Calculated properties

PET-MAD-S 1.6 (machine-learned potential) predicts that ordered Zn0.8Hg0.2S (#160) has a wavenumber of the lowest-lying optical phonon at the Brillouin zone centre (negative if imaginary) of 25.02 cm⁻¹, a mean phonon thermal conductivity κ_ph at a temperature of 300 K of 3.040 W/mK, a phonon thermal conductivity perpendicular to the c-axis at room temperature of 3.950 W/mK, a lattice thermal conductivity parallel to c (300 K) of 1.219 W/mK and a mean κ_lat of the monoisotopic crystal at room temperature of 3.170 W/mK.